DFT results

dissociation of adsorbed BHF2 into adsorbed BHF and F on Mo(111) by rev-vdW-DF2 → B-F distance in the transition state (breaking bond) 1.90 Å, magnitude of the transition state's imaginary frequency (rigid slab) 321 cm-1, net Bader charge on the adsorbate in the transition state -1.14 e, zero-point correction to the forward barrier -0.03 eV